Computed values

formula & system & functional & remark & result \\
\hline
Sc-doped polar orthorhombic ZrO2 (Pca2₁) with Sc on 12.5% of cation sites and charge-compensating vacancies on 3.12% of O sites & (001) film at +2% biaxial strain, one quasi-random Zr28Sc4O62 cell, single domain, axis 1 the long one and 3 along the polarization as counted from fluorite & r2SCAN & not checked against measurements; the polar phase is strongly distorted & piezoelectric charge constant d33,f of a clamped film, perpendicular to the film plane -4.51 pm/V \\
polar orthorhombic (Pca21) Hf0.5Zr0.5O2 with Ge on 6.25% of the cation sites and Ce on 6.25% of the cation sites & stress-free, one quasi-random Hf14Zr14Ge2Ce2O64 cell, single domain, axis 1 the long one and 3 along the polarization as counted from fluorite & r2SCAN+rVV10 & not checked against measurements & thin-film piezoelectric coefficient d33,f along c, substrate-clamped -5.19 pm/V \\
wurtzite GaN with Ca on 16.7% of the cation sites and Zr on 16.7% of the cation sites & (0001) film at +2% biaxial strain, one quasi-random Ga32Ca8Zr8N48 cell, single domain & r2SCAN+rVV10 & this method missed its lab check & piezoelectric charge constant d33,f of a clamped film, perpendicular to the film plane 10.47 pm/V \\
wurtzite Zn0.67Mg0.33O:Sc with 8.33% cation-site substitution and 4.17% of cation sites vacant for charge compensation & stress-free, one quasi-random Zn26Mg16Sc4O48 cell, single domain & PBEsol & the same calculation in r2SCAN+rVV10 missed its lab check; functionals disagree widely & thin-film piezoelectric coefficient d33,f along c, substrate-clamped 18.30 pm/V \\
wurtzite GaN with Mg on 8.33% of the cation sites and Si on 8.33% of the cation sites & (0001) film at +2% biaxial strain, one quasi-random Ga40Mg4Si4N48 cell, single domain & r2SCAN+rVV10 & this method missed its lab check & piezoelectric charge constant d33,f of a clamped film, perpendicular to the film plane 3.18 pm/V \\
Na/B co-substituted wurtzite ZnO with cation-site fractions of 25% Na and 25% B & stress-free, one quasi-random Zn24Na12B12O48 cell, single domain & LDA & the same calculation in r2SCAN+rVV10 missed its lab check & thin-film piezoelectric coefficient d33,f along c, substrate-clamped 8.21 pm/V \\